First-principles data

We ran PET-MAD, on structures that it relaxed and DFT didn't on MgCu2(10-10) surface (space group No. 194) (remark: on (10−10), O next to Mg, H to Cu) and found that its energy barrier for H2O(ads) dissociation from a machine learning force field (MLFF), with structures optimised by the same model is 0.37 eV and its energy of the H2O dissociation transition state, optimised and evaluated with a machine-learned interatomic potential is -0.50 eV.